Calculated properties

| formula | symmetry | method | formation energy [eV/atom] |
|---|---|---|---|
| RbNa₂Cd₂F₇ | I4/mmm | r2SCAN meta-GGA | -2.71 |